Simulation summary

With r2SCAN meta-GGA, we obtain for RuPt4 (I4/m) (remark: without LO-TO splitting) a highest optical phonon frequency at Γ of 178 cm⁻¹.